crystal  symmetry  system  experimental value  method  remark  result
InP:Mg ([Mg] = 1.8×10¹⁴ cm⁻³, ε = −0.165%)  -  -  -  VASP (r2SCAN)  the next with an even envelope  splitting to the next level 6.41 meV
diyttrium tritelluride  No. 12  -  -  HSE06  -  net magnetic moment 0.00 μB/atom
nickel disilicide  No. 58  (010) face, spin-restricted  -  r²SCAN  -  surface energy 1.15 J/m2
SrNi2B2  No. 139  -  -  r²SCAN  -  density 5.47 g/cm³; cohesive energy 4.94 eV/atom; states at Fermi level 0.58 per eV per atom
CaBe2Ge2-type YIr2Si2  -  -  -  PBEsol  -  density 10.75 g/cm³; states at Fermi level 0.46 per eV per atom
Sb in a dilute Cu–Sb alloy at 250 °C and −0.5 GPa  -  -  -  Ours   (LDA)  positive pressure is hydrostatic tension  solute-vacancy binding energy 0.600 eV; solute's relaxation volume 11.0 Å³; activation energy of the solute's diffusion 1.68 eV; log10 of the solute's D in cm²/s -18.27
HfO2: monoclinic HfO2 with 1 O and 2 Ta added, and 2 Hf removed, in charge state +1, structure 02d755  -  -  -  r²SCAN  -  energy from the start 0.03 eV
TiSnO4  No. 65  -  -  r2SCAN+rVV10  -  net magnetic moment 0.00 μB/atom
LiSr2Cu3Se4  No. 31  -  -  r2SCAN+rVV10  -  density 5.62 g/cm³; cohesive energy 4.08 eV/atom
threefold F in HfO2, 2 nm on 1.07 nm of SiO2 with a dipole of +0.4 V  -  -  -  PBEsol  -  equivalent oxide thickness 1.52 nm
ThGa  Pnma  -  -  PBE  -  volume 25.8 Å³/atom
ruthenium diboride  No. 59  -  -  r²SCAN  -  net magnetic moment 0.00 μB/atom
GaSb:Zn ([Zn] = 10^18 cm⁻³, growth temperature 700 °C, anion share 0.5)  -  -  -  VASP (PBEsol with hybrid band edges)  -  log10 of the holes per cm³ 18.58; log10 of the compensating charge per cm³ 15.46; log10 of the solubility per cm³ 20.33; supersaturation -0.869 eV
ScNiAs  No. 216  -  -  r²SCAN  -  volume 16.2 Å³/atom
B4CO4  No. 82  -  -  r²SCAN  -  calculated band gap 6.12 eV
PbCl2-type BaBrCl  Pnma  -  -  r2SCAN+rVV10  -  volume 30.8 Å³/atom
Hf on nitride planes Al·Al·Al·Al·Al·Al·Al·Al·Al·Al·Al·Al·Al·Al on GaN at −2.1% strain, In in channel plane 2  -  -  -  Ours   (LDA)  planes in order from the GaN  sheet density 43.3 10¹²/cm²; least buckling of a nitride plane 0.57 Å; depth of the electron gas 3.39 Å; subband splitting 1.12 eV
strontium dioxide  No. 71  -  SrO2 (I4/mmm): density = 4.78 g/cm³  r²SCAN  -  density 4.35 g/cm³; energy above competing phases 23 meV/atom; cohesive energy 4.57 eV/atom
SrSeCl  No. 14  -  -  vdW-DF-cx  -  net magnetic moment 0.00 μB/atom
thorium nitride chloride  No. 129  (001) face  -  vdW-DF-cx  -  surface energy 0.39 J/m2
ScZnPS  No. 156  -  -  r²SCAN  -  net magnetic moment 0.00 μB/atom
(111) silicon face of cubic SiC strained by +2.5% and functionalized with one-third of a monolayer each of chlorine, fluorine and hydrogen  -  -  -  Ours   (LDA)  -  grafting energy -0.680 eV per site; electron affinity 5.73 eV
FeCoSi2  P21  -  -  r²SCAN  -  volume 10.7 Å³/atom
Be2GaAsTe2  Imm2  -  -  r2SCAN+rVV10  -  net magnetic moment 0.00 μB/atom
Zr4Cu7Al4  No. 121  -  -  r²SCAN  -  formation energy -0.39 eV/atom
aluminum rubidium sulfate  No. 164  -  -  r²SCAN  -  formation energy -2.03 eV/atom
Y2RuIn  No. 123  -  -  r2SCAN+rVV10  -  volume 22.9 Å³/atom
Ta4N5  No. 87  (130) face  -  PBE  -  work function 3.25 eV
K2ZnF4  I4/mmm  Ba on K's site  -  the study of a defect (r2SCAN, against HSE06's band edges, with one trapped carrier's self-interaction removed)  -  defect's formation energy in mid-gap, under the growth that favours it -0.26 eV
GaAs, doped with 10^16.7 cm⁻³ Mg, grown at 520 °C with anion share 0.6  -  -  -  HSE (33% exact exchange) defect energies in mass action  an upper limit  log10 of the compensating charge per cm³ 12
GaAlAsI  Cmcm  -  -  r2SCAN+rVV10  -  volume 28.2 Å³/atom
BaCeN2  R-3m  -  -  r²SCAN  -  formation energy -1.24 eV/atom